compound & space group & theory & result \\
\hline
ZnCd$_7$SeTe$_7$ & Pmm2 & Stillinger-Weber (force field) & isotropic shear modulus μ (Hill approximation) 21.12 GPa; aggregate Young's modulus Y (VRH) 54.90 GPa; maximum phonon frequency at Γ (simulation cell) 276.3 cm^-1; mixing enthalpy with respect to Pmm2 Zn$_8$SeTe$_7$ and Pmm2 Cd$_8$SeTe$_7$ 16.06 meV per atom; ν$_{VRH}$ 0.300; longitudinal acoustic velocity (polycrystalline average) 3.554 km s⁻¹ \\
SrCaS$_4$ & P4/nbm & SevenNet-l3i5 (machine-learned potential) & isotropic shear modulus μ (Hill approximation) 24.45 GPa; aggregate Young's modulus Y (VRH) 62.16 GPa; elastic stiffness constant C$_{11}$ 75.14 GPa; elastic stiffness constant C$_{12}$ 48.83 GPa; elastic stiffness constant C$_{13}$ 19.94 GPa; elastic stiffness constant C$_{33}$ 82.01 GPa \\
MgCd$_4$S$_3$Te$_2$ & I$\bar{4}$m2 & PBEsol & isotropic shear modulus μ (Hill approximation) 14.66 GPa; aggregate Young's modulus Y (VRH) 40.12 GPa; elastic stiffness constant C$_{11}$ 78.56 GPa; elastic stiffness constant C$_{12}$ 31.23 GPa; elastic stiffness constant C$_{13}$ 44.44 GPa \\
ScNiZnAl & Imm2 & PET-OMat-S (machine-learned potential) & isotropic shear modulus μ (Hill approximation) 44.49 GPa; aggregate Young's modulus Y (VRH) 117.4 GPa; ν$_{VRH}$ 0.320; longitudinal acoustic velocity (polycrystalline average) 5.549 km s⁻¹; speed of sound (shear waves, polycrystal) 2.857 km s⁻¹; θ$_D$ from the mean sound velocity 386.8 K \\